Computed values

compound  symmetry  case  functional  formation energy [eV]
chalcopyrite ZGP  -  neutral V_Zn defect, zinc chemical potential at its upper limit  r²SCAN  3.2
Li18Cd11Sn9SbHS39  P1, #1  neutral V_Cd defect, cadmium chemical potential at its upper limit  r²SCAN  0.9
pyrochlore Y2Mn2O7  -  neutral V_O defect, oxygen chemical potential at its upper limit  HSE  1.9